Simulation summary

free-standing 1T-PtS2 monolayer with N at the S site; r²SCAN+rVV10 (remark: not checked against measurements); neutral formation energy from N2 gas and α-S 3.00 eV
(001)-oriented LaNiO3/P4mm-BaTiO3/LaNiO3 heterostructure with NiO2-terminated electrodes under short-circuit boundary conditions, 17 cation-containing layers, BaO facing the electrodes, cubic LaNiO3 perovskite strained into registry with the film, atomically abrupt, monodomain; PBEsol on r²SCAN+rVV10 geometries (remark: not checked against measurements; sensitive to spin; a band edge is near the Fermi level in r2SCAN+rVV10, so carriers may spill into the film); through-thickness electric field in the film (positive along P, negative against it) -1.6 MV/cm
the reaction RhF5* → RhF4* + F* on Rh(111); RPBE//rev-vdW-DF2 (remark: this method puts whole depositions too far uphill); ΔE of reaction with adsorbates at infinite separation -0.53 eV
amorphous SiO2 with 4.1 OH per nm², reaction O-H* + Ru(chd)(CO)3 → O-Ru(CO)3(chd·H)* (Ru(chd)(CO)3 = tricarbonyl(1,3-cyclohexadiene)ruthenium) at a full inhibitor layer of acetic acid (bound by AcOH + OH* → C2H3O2* + H2O; 3.4 per nm²), less one molecule per cell,, 1.45 nm² cell, gas at 10 Pa; transition-state theory on HSE06-D3(BJ)//r²SCAN+rVV10 (remark: not checked against measurements; an unconfirmed saddle; one patch of a glass that a learned potential made; the product can fall back, so it assumes a further step that takes 1 s; the slab has a lower form; with estimated vibrations); log10 of the net rate per site in s⁻¹ at 150 °C, ignoring competing reactions -17.1; log10 of the net rate per site in s⁻¹ at 250 °C, ignoring competing reactions -16.8; log10 of the net rate per site in s⁻¹ at 350 °C, ignoring competing reactions -16.6